DFT results

CuSiS2Se (space group C2/m), biaxially strained by +3.6% in the (001) plane; r2SCAN+rVV10; lattice parameter a 13.19 Å; unit cell dimension b 3.510 Å; lattice parameter c 9.316 Å; theoretical density 3.638 g/cm3; mean nearest-neighbour (NN) spacing 2.205 Å; shortest Se–neighbor distance in the first coordination shell 2.280 Å
Ni3Sn4 (space group C2/m); HISS; calculated band gap 0.00 eV; vs measured: band gap 0 eV (metallic, no gap)